DFT results

MgCd2Hg2Te5 (Cm), neutral Hg vacancy (site 1 of 2), 30-atom cell, from the pure elements by DFT-r2SCAN (remark: doubtful) -> E_form 2.04 eV
Na6AsBi (P-6m2), (11-20) surface, 7.9 Å film by DFT-HSE06 -> surface formation energy 0.40 J/m2
In2GaAlAs4 (P-4m2), neutral Ga vacancy, 32-atom cell, from the pure elements by DFT-PBEsol -> E_form 3.13 eV
FeRh2Pt (#119) by PBEsol+SOC -> electronic density of states near the Fermi level (within about 0.2 eV) 1.186 states/eV per atom, maximum local spin moment 3.002 μB, magnitude of the largest atomic orbital magnetic moment 0.068 μB
Sn2Ge2SSe7 (#1), substitutional In impurity at the Ge site (next to 6 Se), 1 out of 4 by r2SCAN+D3(BJ)+SOC (remark: doubtful: it includes the strain energy of another functional's geometry) -> energy of substitution -0.56 eV
ScIn2Al2N5 (#8) by DFT-r2SCAN -> cell length a 10.28 Å, length of lattice vector b 3.128 Å, c-axis length 7.681 Å
Ag8Sn3 (C2/m), Ga substituting for Sn (next to 11 Ag and 1 Sn), 1 in 9 by DFT-r2SCAN -> energy of substitution -0.11 eV
Ca4La (#166) by DFT-r2SCAN -> calculated band-gap energy 0.00 eV
Na2CoSnO4 (#10), substitutional Bi impurity at the Sn site, 1 out of 4 by DFT-HSE06 -> calculated widest band gap in the vicinity of the Fermi level 1.842 eV, calculated occupied-unoccupied gap 1.090 eV, total magnetization of the cell 13 μB, maximum local spin moment 2.717 μB
Cu4MnNiGe2S8 (#38) by WC (remark: doubtful: it includes the strain energy of another functional's geometry) -> excess enthalpy over a mechanical mixture of I-42m Cu2MnGeS4 and I-42m Cu2NiGeS4 0.349 meV atom⁻¹
Hf4SeSTe6 (#156) by DFT-r2SCAN (remark: doubtful: it includes the strain energy of another functional's geometry) -> formation energy from the elements -1.15 eV/atom
BaMg2Bi2 (#139), neutral Ba-site vacancy, supercell size: 45 atoms by DFT-r2SCAN -> average nearest-neighbor outward relaxation at the defect site 0.001 Å, largest displacement magnitude among host-lattice atoms 0.122 Å
Ga2GeBi (#122), (110) facet, film thickness 10.6 Å by DFT-r2SCAN -> WF 4.50 eV
Ti3AuH3 (#223), substitutional Bi impurity at the Ti site, 1 out of 12 by PET-OMAD-S (machine-learned potential) -> energy of substitution 2.72 eV
AgCuNiSn (Ama2), (010) surface, 13.4 Å film by DFT-HSE06 -> electronic density of states near the Fermi level (within about 0.2 eV) 0.339 states/eV per atom
A15 Cr3Si, substitutional Ag impurity at the Cr site, 1 out of 24 by DFT-HSE06 -> energy of substitution 3.09 eV
Cs2Ag2TiTe4 (P2) by vdW-DF-C09 -> calculated band-gap energy 0.99 eV
PuAl4 (#74), (100) facet, film thickness 4.4 Å by r2SCAN+SOC (remark: not the ground state; doubtful: it includes the strain energy of another functional's geometry) -> surface formation energy 1.28 J/m2
MgSc2HfN4 (#10), neutral Mg-site vacancy, 32-atom supercell, referenced to the pure elements by DFT-HSE06 (remark: doubtful: it includes the strain energy of another functional's geometry) -> E_form 7.09 eV
Bi4Sb2SeTe8, substitutional Cd impurity at the Sb site in a sheet, 1 out of 4 by DFT-HSE06 -> WF 5.48 eV
FeAlGe (#131), substitutional Cu impurity at the Fe site, 1 out of 8 by DFT-PBEsol -> electronic density of states near the Fermi level (within about 0.4 eV) 0.604 states/eV per atom
Hf4Fe (#87), (100) facet, film thickness 11.5 Å by DFT-r2SCAN -> magnetic moment per atom 0.13 μ_B/atom
Cu5Sn (#216), neutral Cu-site vacancy (16-fold site), supercell size: 24 atoms by DFT-r2SCAN -> average nearest-neighbor outward relaxation at the defect site 0.004 Å, largest displacement magnitude among host-lattice atoms 0.061 Å
Hf4FeNiAs2 (#6) by DFT (LDA) -> calculated band-gap energy 0.00 eV